First-principles data

Crystal	Symmetry	Case	Method	Remark	Result
WSi2	I4/mmm, No. 139	Ir_W, rich limits from the elemental reference phases or the onset of spontaneous vacancy formation, neglecting secondary compound phases	r²SCAN	not checked against measurements; may not be converged with the cell's size	defect formation energy of dissolved Ir, W-rich chemical potentials, bulk Ir reference 1.20 eV; defect formation energy of dissolved Ir, Si-rich chemical potentials, bulk Ir reference 0.26 eV
Ni2Si	Pnma, No. 62	Cl bound to the Si vacancy, vacancy creation plus Cl insertion beside 9 Ni, HCl dissociating to supply Cl and give off H2, removed Si at the pure element's chemical potential	r²SCAN	not checked against measurements	solution energy without ZPE correction 4.72 eV; ZPE-corrected solution energy 4.71 eV
interstitial La in amorphous W50Si20N30	-	relaxed from the largest voids, site-averaged	PBEsol on r²SCAN geometries	not checked against measurements; a learned potential made the glass	solution energy referenced to bulk La -1.56 eV
IrAl	Pm-3m, No. 221	La_Ir	optB86b-vdW on r²SCAN geometries	not checked against measurements; may not be converged with the cell's size	solution energy of La relative to bulk La and bulk Ir 5.76 eV
Pd2Si	P-62m, No. 189	He_i, favoured position for He, neighbours 9 Pd and 2 Si, strong Si relaxation off the ideal lattice, isolated He atom as reference	r²SCAN	not checked against measurements	solution energy without ZPE correction 2.26 eV; ZPE-corrected solution energy 2.34 eV
TiC	Fm-3m, No. 225	O bound to the Ti vacancy, O in a Ti vacancy surrounded by 5 Ti and 2 C, C host atoms displaced from ideal sites, vacancy creation included, O supplied by H2O decomposition to H2, removed Ti to pure Ti	RPBE on rescaled r²SCAN geometries	not checked against measurements	solution energy without ZPE correction 3.56 eV; ΔE_sol (with r2SCAN ZPE correction) 3.35 eV
Ti2N	P42/mnm, No. 136	In_N	optB86b-vdW on r²SCAN geometries	not checked against measurements	heat of solution of indium (references: bulk In, N2) 10.24 eV
TiSi	Pnma	Bi on Si's site, rich limits set by the pure elements or spontaneous vacancies, ignoring other compounds	RPBE on r²SCAN geometries	not checked against measurements	defect formation energy of dissolved Bi, Ti-rich chemical potentials, bulk Bi reference 1.89 eV; defect formation energy of dissolved Bi, Si-rich chemical potentials, bulk Bi reference 3.37 eV
IrO2	P42/mnm, No. 136	S bound to the Ir vacancy, Ir vacancy creation plus S insertion beside 3 O, chemical potentials set by S2 gas and pure iridium	r²SCAN+rVV10 on rescaled r²SCAN geometries	not checked against measurements	solution energy without ZPE correction 2.18 eV; ΔE_sol (with r2SCAN ZPE correction) 2.24 eV
Ag	Fm-3m, No. 225	Os_Ag	r²SCAN	not checked against measurements	solution energy of Os relative to bulk Os 3.01 eV
W2C	P-31m, No. 162	Mg_W, rich limits from the elemental reference phases or the onset of spontaneous vacancy formation, neglecting secondary compound phases	PBEsol on r²SCAN geometries	not checked against measurements	defect formation energy of dissolved Mg, W-rich chemical potentials, bulk Mg reference 0.30 eV; defect formation energy of dissolved Mg, C-rich chemical potentials, bulk Mg reference 0.20 eV
interstitial Ge in amorphous TiSi	-	relaxed from the largest voids, site-averaged	RPBE on r²SCAN geometries	not checked against measurements; a learned potential made the glass	solution energy referenced to bulk Ge 0.53 eV
Mo2C	Pbcn, No. 60	Pd_Mo, rich limits from the elemental reference phases or the onset of spontaneous vacancy formation, neglecting secondary compound phases	optB86b-vdW on r²SCAN geometries	not checked against measurements	defect formation energy of dissolved Pd, Mo-rich chemical potentials, bulk Pd reference 1.53 eV; defect formation energy of dissolved Pd, C-rich chemical potentials, bulk Pd reference 1.25 eV
amorphous MgAl2O4	-	one He atom, at one cell's lowest site, centred 2.5 Å from the nearest atom of the undisturbed glass, closest contact He to Mg 2.51 Å	rev-vdW-DF2 on r²SCAN+rVV10 geometries	not checked against measurements; a learned potential made the glass	incorporation energy relative to the isolated gas species (negative if bound) 0.09 eV
Nb4N3	I4/mmm, No. 139	Cd_Nb, most favorable crystallographically distinct site	RPBE on r²SCAN geometries	not checked against measurements	solution energy of Cd relative to bulk Cd and bulk Nb 3.32 eV
amorphous LaAlO3	-	one Ar atom, at one cell's lowest site, centred 2.37 Å from the nearest atom of the undisturbed glass, closest contact Ar to O 2.74 Å	r²SCAN on r²SCAN+rVV10 geometries	not checked against measurements; a learned potential made the glass	incorporation energy relative to the isolated gas species (negative if bound) 0.81 eV